Computed values

| formula | symmetry | case | functional | remark | result |
|---|---|---|---|---|---|
| Ca$_{2}$Ir$_{4}$InGe$_{3}$ | P$\bar{4}$m2 | As$_{\mathrm{Ge}}$ center (4-fold site), dopant: As, 16.7% | revTPSS | - | N(E) within ~0.4 eV of E$_{F}$ 0.436 states/eV per atom |
| Y7Ga3N2 | P2/m | Sn substituting for Ga (16-fold site), 1 in 6 | r²SCAN | - | N(E) within ~0.4 eV of E$_{F}$ 0.382 states/eV per atom |
| Ca$_{2}$Pd$_{4}$InSb$_{3}$ | P$\bar{4}$m2 | neutral Ca$_{\mathrm{Pd}}$ center (site 2 of 3), 30-atom supercell | r2SCAN+SOC | - | N(E) within ~0.4 eV of E$_{F}$ 0.418 states/eV per atom |
| Pd$_{3}$CuO | Pm$\bar{3}$m | - | LDA (VWN) | - | N(E) within ~0.4 eV of E$_{F}$ 0.564 states/eV per atom |
| Ca$_{4}$MgAg$_{3}$ | P4/mmm | - | LDA | - | N(E) within ~0.4 eV of E$_{F}$ 0.740 states/eV per atom |
| Hf2Se3Te | C2/m | - | MVS | - | N(E) within ~0.4 eV of E$_{F}$ 0.090 states/eV per atom |
| Rh$_{2}$NiAl$_{3}$ | P2/m | - | HSE06 | doubtful: the cells may differ in a second way, such as a distortion that only some of them made, so their differences needn't come from the stated change | N(E) within ~0.4 eV of E$_{F}$ 0.220 states/eV per atom |
| A15 Ta$_{3}$Au | - | - | r2SCAN-L | - | N(E) within ~0.4 eV of E$_{F}$ 1.111 states/eV per atom |
| B8 aluminium arsenide | - | Te$_{\mathrm{As}}$ center, on 1 of 18 sublattice sites | LAK | doubtful | N(E) within ~0.4 eV of E$_{F}$ 0.106 states/eV per atom |
| Fe$_{2}$CoNi$_{3}$ | Cmmm | neutral C$_{\mathrm{i}}$ center, 36-atom supercell | HSE03 | - | N(E) within ~0.4 eV of E$_{F}$ 0.310 states/eV per atom; electron spin polarization in an energy window around E$_{F}$ -22.51 %; total spin moment per cell 60.74 μB; highest spin magnetic moment among all atomic sites 3.342 μB |
| Zr$_{6}$BiSb | Pm$\bar{3}$ | neutral V$_{\mathrm{Sb}}$ center, 32-atom supercell | r2SCAN+SOC | - | N(E) within ~0.4 eV of E$_{F}$ 1.233 states/eV per atom |
| Sr$_{3}$MgP | Pm$\bar{3}$m | As$_{\mathrm{P}}$ center, on 1 of 8 sublattice sites | v2-sregTM | - | N(E) within ~0.4 eV of E$_{F}$ 0.880 states/eV per atom |